First-principles data

compound, symmetry, case, functional, remark, result
NbZn2Ga, Cmcm, (010) surface, r2SCAN, -, surface energy 1.46 J/m2
cubic Lu₃GaN, "Pm3̄m, #221", -, r2SCAN, -, net moment 0.00 μB/atom
BaPt2Au, R-3m, (0001) surface, r2SCAN, -, surface energy 0.84 J/m2
tetragonal Hg₂SbF₆, "I4/mmm, #139", -, r²SCAN+rVV10, -, density 6.37 g/cm³; energy above competing phases 205 meV/atom; cohesive energy 2.90 eV/atom; states at Fermi level 0.21 per eV per atom
tetragonal ordered Sn₀.₂₅Ge₀.₂₅Si₀.₅(211) surface, "I4̄2d, #122", -, r2SCAN, may be polar, surface energy 1.15 J/m2
RbAuAl2Te4, P2/m, -, r2SCAN, -, volume 40.9 Å³/atom
tetragonal PZT 75/25, "I4mm, #107", -, r2SCAN, -, volume 14.2 Å³/atom
hexagonal Zr₂BeAl₃, "P6₃/mmc, #194", -, r2SCAN, -, net moment 0.00 μB/atom